Simulation summary

Rb6K2Na3InAl4F24 in R3m by derived from HSE06, and from the study of self-trapping (r²SCAN, with the carrier's self-interaction removed), with any spin-orbit correction -> computed band gap, with any spin-orbit shift, less the depth of the self-trapped hole's level 2.03 eV
Na15CuSi16O16N16 in P1 by derived from HSE06, and from the study of self-trapping (r²SCAN, with the carrier's self-interaction removed), with any spin-orbit correction -> computed band gap, with any spin-orbit shift, less the depth of the self-trapped hole's level 1.97 eV
Na2Sr(O2)2 in C2/m by derived from HSE06, and from the study of self-trapping (r²SCAN, with the carrier's self-interaction removed), with any spin-orbit correction -> computed band gap, with any spin-orbit shift, less the depth of the self-trapped hole's level 1.73 eV
TlInF4 in C2/c by derived from HSE06, and from the study of self-trapping (r²SCAN, with the carrier's self-interaction removed), with any spin-orbit correction -> computed band gap, with any spin-orbit shift, less the depth of the self-trapped hole's level 1.76 eV
MgBe2S3 in Cc by derived from HSE06, and from the study of self-trapping (r²SCAN, with the carrier's self-interaction removed), with any spin-orbit correction -> computed band gap, with any spin-orbit shift, less the depth of the self-trapped hole's level 3.11 eV
Cs6Rb3Al3H4F14 in Immm by derived from HSE06, and from the study of self-trapping (r²SCAN, with the carrier's self-interaction removed), with any spin-orbit correction -> computed band gap, with any spin-orbit shift, less the depth of the self-trapped hole's level 2.06 eV
RaSr2(O2)3 in C2/c by derived from HSE06, and from the study of self-trapping (r²SCAN, with the carrier's self-interaction removed), with any spin-orbit correction -> computed band gap, with any spin-orbit shift, less the depth of the self-trapped hole's level 1.99 eV
KTeF5 in P4/nmm by derived from HSE06, and from the study of self-trapping (r²SCAN+rVV10, with the carrier's self-interaction removed), with any spin-orbit correction -> computed band gap, with any spin-orbit shift, less the depth of the self-trapped hole's level 2.56 eV
Rb3Mg3CH3Br8 in Ama2 by derived from HSE06, and from the study of self-trapping (r²SCAN+rVV10, with the carrier's self-interaction removed), with any spin-orbit correction -> computed band gap, with any spin-orbit shift, less the depth of the self-trapped hole's level 2.03 eV
Mg2S2Cl3 in P-1 by derived from HSE06, and from the study of self-trapping (r²SCAN, with the carrier's self-interaction removed), with any spin-orbit correction -> computed band gap, with any spin-orbit shift, less the depth of the self-trapped hole's level 1.28 eV
Na4Al3Ge3HO12 in P-43n by derived from HSE06, and from the study of self-trapping (r²SCAN, with the carrier's self-interaction removed), with any spin-orbit correction -> computed band gap, with any spin-orbit shift, less the depth of the self-trapped hole's level 2.54 eV
ZnC2O4·2H2O in C2/c by derived from HSE06, and from the study of self-trapping (r²SCAN+rVV10, with the carrier's self-interaction removed), with any spin-orbit correction -> computed band gap, with any spin-orbit shift, less the depth of the self-trapped hole's level 1.98 eV
LiSc7Al(NH)(NH2)3F20 in P1 by derived from HSE06, and from the study of self-trapping (r²SCAN, with the carrier's self-interaction removed), with any spin-orbit correction -> computed band gap, with any spin-orbit shift, less the depth of the self-trapped hole's level 1.53 eV
K4Na2(O2)3 in Pbca by derived from HSE06+D3, and from the study of self-trapping (r²SCAN, with the carrier's self-interaction removed), with any spin-orbit correction -> computed band gap, with any spin-orbit shift, less the depth of the self-trapped hole's level 2.19 eV
Na17Li3H2(CH3)2(CN2)8 in P1 by derived from HSE06, and from the study of self-trapping (r²SCAN+rVV10, with the carrier's self-interaction removed), with any spin-orbit correction -> computed band gap, with any spin-orbit shift, less the depth of the self-trapped hole's level 1.90 eV
Ba8Ti4O15(O2) in P1 by derived from HSE06, and from the study of self-trapping (r²SCAN, with the carrier's self-interaction removed), with any spin-orbit correction -> computed band gap, with any spin-orbit shift, less the depth of the self-trapped hole's level 3.30 eV
KAgY2F8 in P21/m by derived from HSE06, and from the study of self-trapping (r²SCAN, with the carrier's self-interaction removed), with any spin-orbit correction -> computed band gap, with any spin-orbit shift, less the depth of the self-trapped hole's level 1.68 eV
CaSiN2 in I-42d by derived from HSE06, and from the study of self-trapping (r²SCAN, with the carrier's self-interaction removed), with any spin-orbit correction -> computed band gap, with any spin-orbit shift, less the depth of the self-trapped hole's level 4.29 eV
La3InO6 in Cmc21 by derived from HSE06, and from the study of self-trapping (r²SCAN+rVV10, with the carrier's self-interaction removed), with any spin-orbit correction -> computed band gap, with any spin-orbit shift, less the depth of the self-trapped hole's level 2.69 eV
RbNaGe2O5 in P21/c by derived from HSE06, and from the study of self-trapping (r²SCAN, with the carrier's self-interaction removed), with any spin-orbit correction -> computed band gap, with any spin-orbit shift, less the depth of the self-trapped hole's level 2.33 eV
Li7MgSi8O7N9 in P1 by derived from HSE06, and from the study of self-trapping (r²SCAN+rVV10, with the carrier's self-interaction removed), with any spin-orbit correction -> computed band gap, with any spin-orbit shift, less the depth of the self-trapped hole's level 3.50 eV
Rb2TeO4 in C2/m by derived from HSE06, and from the study of self-trapping (r²SCAN, with the carrier's self-interaction removed), with any spin-orbit correction -> computed band gap, with any spin-orbit shift, less the depth of the self-trapped hole's level 2.09 eV
monoclinic Dy2O3 by derived from HSE06, and from the study of self-trapping (r²SCAN, with the carrier's self-interaction removed), with any spin-orbit correction (remark: 4f levels left out) -> computed band gap, with any spin-orbit shift, less the depth of the self-trapped hole's level 3.70 eV
Na3BO4 in P21/c by derived from HSE06, and from the study of self-trapping (r²SCAN, with the carrier's self-interaction removed), with any spin-orbit correction -> computed band gap, with any spin-orbit shift, less the depth of the self-trapped hole's level 1.94 eV